First-principles data

| compound | space group | case | theory | result | experiment |
|---|---|---|---|---|---|
| NaAgFe₂S₄ | P2₁ | - | r2SCAN meta-GGA | D_calc 3.32 g/cm³; cohesive energy (E_coh) 3.67 eV/atom | - |
| Li₂HgSiTe₄ | I4̄ | - | r2SCAN+rVV10 | D_calc 5.13 g/cm³; E_compound − E_competing phases 9 meV/atom; cohesive energy (E_coh) 2.87 eV/atom | - |
| YNiCoO₄ | Pmmn | - | r2SCAN+U | D_calc 5.74 g/cm³; E_compound − E_competing phases 72 meV/atom | - |
| ZrTaN₃ | P6/mmm | - | r2SCAN meta-GGA | D_calc 6.90 g/cm³; E_compound − E_competing phases 190 meV/atom; cohesive energy (E_coh) 6.93 eV/atom; DOS(EF) 0.16 per eV per atom | - |
| PdNbO₄ | P2₁/c | spin polarisation off | r2SCAN meta-GGA | D_calc 6.32 g/cm³; cohesive energy (E_coh) 5.51 eV/atom; DOS(EF) 0.176 per eV per atom | - |
| ZnNiFeGaO₅ | P3m1 | - | r2SCAN+U | D_calc 5.78 g/cm³; E_compound − E_competing phases 119 meV/atom | - |
| Sc₃Rh₃SiP₂ | P6̄2m | - | r2SCAN meta-GGA | D_calc 6.47 g/cm³; E_compound − E_competing phases -69 meV/atom; cohesive energy (E_coh) 5.82 eV/atom; DOS(EF) 0.54 per eV per atom | - |
| FeF₃ | I4̄ | - | r2SCAN+U | D_calc 2.84 g/cm³; E_compound − E_competing phases 279 meV/atom | FeF3 (D0_12, R-3c): density = 3.52 g/cm³ |
| BiOF | P4₁22 | - | r2SCAN meta-GGA | D_calc 6.71 g/cm³; cohesive energy (E_coh) 3.83 eV/atom | BiOF (zavaritskite, P4/nmm): density = 9 g/cm³ (measured specific gravity) |
| In₂Sn₂S₅ | P3̄m1 | - | r2SCAN+rVV10 | D_calc 4.70 g/cm³; E_compound − E_competing phases 76 meV/atom; cohesive energy (E_coh) 3.65 eV/atom; DOS(EF) 0.19 per eV per atom | - |
| CuWF₈ | P2₁ | - | r2SCAN+rVV10 | D_calc 4.81 g/cm³; E_compound − E_competing phases 45 meV/atom; cohesive energy (E_coh) 4.51 eV/atom | - |
| CsTe₃I | P2₁ | - | r2SCAN meta-GGA | D_calc 4.63 g/cm³; E_compound − E_competing phases 13 meV/atom; cohesive energy (E_coh) 2.45 eV/atom | - |
| CaZn2O3 | P3m1 | - | r2SCAN meta-GGA | D_calc 4.85 g/cm³; E_compound − E_competing phases 39 meV/atom; cohesive energy (E_coh) 4.38 eV/atom; DOS(EF) 0.06 per eV per atom | - |
| AgAu2BiO | P1 | - | r2SCAN+rVV10 | D_calc 12.66 g/cm³; E_compound − E_competing phases 61 meV/atom; cohesive energy (E_coh) 3.66 eV/atom; DOS(EF) 0.19 per eV per atom | - |
| Ba2Si(BF4)2F6 | P1 | - | r2SCAN meta-GGA | D_calc 4.05 g/cm³; E_compound − E_competing phases 12 meV/atom; cohesive energy (E_coh) 5.39 eV/atom | - |
| NbFeNiAs | P2₁/m | - | r2SCAN+rVV10 | D_calc 8.70 g/cm³; E_compound − E_competing phases 56 meV/atom; cohesive energy (E_coh) 5.33 eV/atom; DOS(EF) 0.43 per eV per atom | - |
| Bi₂SnS₅ | Pnma | - | r2SCAN+rVV10 | D_calc 5.90 g/cm³; E_compound − E_competing phases 42 meV/atom; cohesive energy (E_coh) 3.43 eV/atom | - |
| IrCu₂Ag | P3̄m1 | spin polarisation off | r2SCAN meta-GGA | D_calc 12.88 g/cm³; cohesive energy (E_coh) 4.37 eV/atom; DOS(EF) 0.429 per eV per atom | - |
| ZnGa₂HfS₆ | C2/m | - | r2SCAN+rVV10 | D_calc 4.41 g/cm³; E_compound − E_competing phases 32 meV/atom; cohesive energy (E_coh) 4.42 eV/atom | - |
| Ga2V5S8 | P-1 | no spin | r2SCAN meta-GGA | D_calc 4.43 g/cm³; cohesive energy (E_coh) 4.41 eV/atom; DOS(EF) 0.681 per eV per atom | - |
| Sr₂RhO₅ | P2₁2₁2₁ | - | r2SCAN meta-GGA | D_calc 5.53 g/cm³; E_compound − E_competing phases 4 meV/atom; cohesive energy (E_coh) 4.84 eV/atom | - |
| KNiP2O7 | P21/c | - | r2SCAN meta-GGA | D_calc 3.26 g/cm³; E_compound − E_competing phases 21 meV/atom; cohesive energy (E_coh) 5.02 eV/atom | - |
| Co₅Al | P6̄2m | - | r2SCAN meta-GGA | D_calc 8.03 g/cm³; E_compound − E_competing phases 104 meV/atom; cohesive energy (E_coh) 4.61 eV/atom; DOS(EF) 0.53 per eV per atom | - |
| Na₃PbS | R3̄m | - | r2SCAN+rVV10 | D_calc 3.92 g/cm³; E_compound − E_competing phases 55 meV/atom; cohesive energy (E_coh) 2.73 eV/atom; DOS(EF) 0.01 per eV per atom | - |
| ScGaN₂ | Pmc2₁ | - | r2SCAN meta-GGA | D_calc 4.63 g/cm³; E_compound − E_competing phases 200 meV/atom; cohesive energy (E_coh) 5.33 eV/atom | - |
| Ti₂V₃P₅ | Cmcm | - | r2SCAN+rVV10 | D_calc 4.56 g/cm³; E_compound − E_competing phases 29 meV/atom; cohesive energy (E_coh) 5.30 eV/atom; DOS(EF) 0.51 per eV per atom | - |
| MoSeF7 | P-3m1 | - | r2SCAN+U+rVV10 | D_calc 3.60 g/cm³; E_compound − E_competing phases 145 meV/atom; DOS(EF) 0.30 per eV per atom | - |
| LuAl3O6 | Cmcm | - | r2SCAN meta-GGA | D_calc 6.14 g/cm³; E_compound − E_competing phases 111 meV/atom; cohesive energy (E_coh) 6.58 eV/atom | - |
| PtGa₂SiS₆ | P1̄ | - | r2SCAN+rVV10 | D_calc 4.36 g/cm³; E_compound − E_competing phases 33 meV/atom; cohesive energy (E_coh) 4.25 eV/atom | - |
| SbB2O3F3 | P21 | - | r2SCAN+rVV10 | D_calc 3.86 g/cm³; E_compound − E_competing phases 4 meV/atom; cohesive energy (E_coh) 5.50 eV/atom | - |
| ScSiBO₅ | P2₁/c | - | r2SCAN meta-GGA | D_calc 3.40 g/cm³; cohesive energy (E_coh) 6.64 eV/atom | - |
| Sr2Ge2Si | C2/m | - | r2SCAN meta-GGA | D_calc 4.13 g/cm³; E_compound − E_competing phases -15 meV/atom; cohesive energy (E_coh) 3.81 eV/atom; DOS(EF) 0.14 per eV per atom | - |